Hf-site Ta neighboring Hf-site Zr in monoclinic HfO₂ in No. 14 (charge -1, spin 1, about C1 symmetry, nucleus: Ta with 7 O at 2.10 to 2.26 Å, part of the defect and with the most spin) was studied in HSE06 hybrid DFT, where its net spin on the atom (in its Voronoi cell) equals 1.242 electrons, its net s spin on the atom (in its PAW sphere) equals 0.126 electrons, its net p spin on the atom (in its PAW sphere) equals 0.003 electrons, its net d spin on the atom (in its PAW sphere) equals 1.192 electrons and its net f spin on the atom (in its PAW sphere) equals 0.002 electrons. Within DD-PBE0 on HSE06 geometries, Si-site Ni in 3C-SiC (3C polytype, charge -1, spin 3/2, about Td symmetry, nucleus: Ni with 4 C at 1.98 Å, part of the defect and with the most spin) is found to have a net spin on the atom (in its Voronoi cell) of 1.597 electrons. Within r2SCAN on HSE06 geometries, Hf-site W neighboring a Hf-site vacancy in HfZrO₄ in No. 7 (polar orthorhombic phase, Hf and Zr in alternate (001) planes, charge -1, spin 1/2, about C1 symmetry, nucleus: W with 7 O at 1.74 to 2.30 Å, part of the defect, 3.67 Å from the atom with the most spin) (remark: this charge is never the stable one) is found to have a net spin on the atom (in its Voronoi cell) of -0.001 electrons.